{"compound": "Sc3Sn5", "space_group": "Fddd", "method": "r2SCAN", "absorption cross section per particle volume (C_abs/V) for a small sphere immersed in water, 400 to 700 nm [μm²/μm³]": 13, "absorption cross section per particle volume (C_abs/V) for a small sphere immersed in water, 700 to 1350 nm [μm²/μm³]": 4.3}
{"compound": "Cs2CaCdP2", "space_group": "P-4m2, no. 115", "method": "r2SCAN+rVV10", "shear modulus [GPa]": 16.7, "Young's modulus of elasticity [GPa]": 41.8, "transverse contraction ratio": 0.25, "crystallographic density D_x [g/cc]": 4.29, "hydrostatic bulk modulus [GPa]": 27.5, "universal anisotropy index (5G_V/G_R + K_V/K_R − 6)": 0.68}
{"compound": "Hf4C3", "space_group": "R-3m", "method": "r2SCAN", "remark": "metallic, and in good metals electrons carry most of the heat", "K/G": 1.93, "longitudinal elastic wave velocity (v_l) [km/s]": 4.97, "transverse sound velocity [km/s]": 2.75, "Debye velocity [km/s]": 3.07, "θ_Debye [K]": 377, "minimum lattice thermal conductivity [W m⁻¹ K⁻¹]": 0.99}
{"compound": "monazite-type praseodymium orthovanadate", "method": "r2SCAN", "average electron effective mass [m_0]": 5.00}
{"compound": "La6In5Ga", "space_group": "Cmmm, no. 65", "method": "r2SCAN", "DOS at E_F [per eV per atom]": 0.44}
{"compound": "Mn8Ga4CN3", "space_group": "P-3m1, no. 164", "method": "r2SCAN", "avg. Bader vol. (Mn) [Å³]": 10.2, "avg. Bader vol. (Ga) [Å³]": 16.8, "avg. Bader vol. (C) [Å³]": 9.8, "avg. Bader vol. (N) [Å³]": 10.0}
{"compound": "Pb(XeF2)3(PF6)2", "space_group": "C2/m, no. 12", "method": "r2SCAN+rVV10", "Pb 6s PDOS per atom integrated over occupied states": 1.9, "band center ε_6s − E_VBM of occupied Pb states [eV]": -3.72, "Pb 6p PDOS per atom integrated over occupied states": 0.6, "band center ε_6p − E_VBM of occupied Pb states [eV]": -3.99, "P 3p PDOS per atom integrated over occupied states": 0.8, "band center ε_3p − E_VBM of occupied P states [eV]": -5.83}
{"compound": "Nb2Co2Al", "space_group": "P4/mbm, no. 127", "method": "r2SCAN", "shortest Nb–Co bond length [Å]": 2.47, "shortest Co–Al bond length [Å]": 2.69}
{"compound": "Hg4I", "space_group": "C2/m, no. 12", "method": "r2SCAN+rVV10", "NN Hg–Hg separation [Å]": 2.82, "shortest Hg–I bond length [Å]": 3.08}
{"compound": "KAgMnBr4", "space_group": "P2_1/m, no. 11", "method": "r2SCAN+U+rVV10", "Br 4p PDOS per atom integrated over occupied states": 5.6, "band center ε_4p − E_VBM of occupied Br states [eV]": -2.07}
{"compound": "ErZnAl", "space_group": "P6_3/mmc, no. 194", "method": "r2SCAN", "Al quadrupolar coupling constant C_Q (absolute value) [MHz]": 8.38, "frequency of the uppermost Al NQR line [MHz]": 2.51}
{"compound": "Ni8Ga", "space_group": "I4/mmm, no. 139", "method": "r2SCAN", "ε_2 at 3 eV excluding the intraband (Drude) term": 11, "ε_2 at 5 eV excluding the intraband (Drude) term": 5.7}
{"compound": "Li3TiV4O8", "space_group": "C2/m, no. 12", "method": "r2SCAN+U shifted to the HSE06 gap", "refractive index at 589 nm for light polarized along b": 2.07, "principal refractive index at 589 nm (54° from a)": 2.51, "refractive index at 589 nm at 19° to the c axis": 3.08}
{"compound": "Co3Mn3V2O16", "space_group": "P1", "method": "r2SCAN+U shifted to the HSE06 gap", "index of refraction along c at a wavelength of 589 nm": 2.89, "RI at 589 nm (vibration direction 10° from b)": 3.02, "principal refractive index at 589 nm (40° from a)": 3.13}
{"compound": "Sc4Nb2Al3C3", "space_group": "C2/c, no. 15", "method": "r2SCAN", "electric field gradient V_zz at Nb [×10²¹ V/m²]": 3.51, "EFG asymmetry parameter η at the Nb site": 0.67, "Nb quadrupolar coupling constant C_Q (absolute value) [MHz]": 27.1, "frequency of the uppermost Nb NQR line [MHz]": 4.35}
{"compound": "KNaIn2Br4", "space_group": "P2/m, no. 10", "method": "r2SCAN+SOC", "valence-band spin splitting [meV]": 0.00, "spin-splitting parameter α of the valence band [eV Å]": 0.00, "CB spin splitting [meV]": 0.00, "spin-splitting parameter α of the conduction band [eV Å]": 0.00}